Calculated properties

With r²SCAN, we obtain for amorphous InGaSnO with metal composition In:Ga:Sn = 1:1:1 in atomic ratio (remark: a learned potential made the glass) an average In–O bond distance of 2.193 Å and an average Sn–O bond distance of 2.075 Å.